Computed values

BaLa2Nb2O9 (I4/mmm, #139); vdW-DF-C09; calculated smallest direct gap: 1.771 eV
InGa7Se5S3 (P3m1, #156), -1.5% biaxial strain in the (0001) plane; HSE06+D3; calculated smallest direct gap: 2.307 eV; energy relative to the unstrained cell: 4.782 meV/atom; mean in-plane stress, positive in tension: -1.941 GPa
ordered ZrSe1.25S0.75 (Pm, #6); HSE06+D3(BJ); calculated smallest direct gap: 0.937 eV
Ca3ScNSb2 (Immm, #71), +1% uniaxial strain along [010]; HSEsol; calculated smallest direct gap: 0.697 eV